Calculated properties

With DFT-PBE, we obtain for MgCd3Te4 (space group Cm) an energy of mixing from CdTe and MgTe in the P63mc structure of 2.071 meV/atom.